Computed values

Calculations on NbPtTe4 in P2/m with PBEsol yield a calculated E_gap of 0.00 eV.

Calculations on chalcopyrite zinc germanium phosphide (under uniaxial strain of +3% in the [110] direction) with PBEsol yield a calculated E_gap of 0.93 eV. Measurements on unstrained ZnGeP2 (I-42d) find a band gap of 2.2 eV.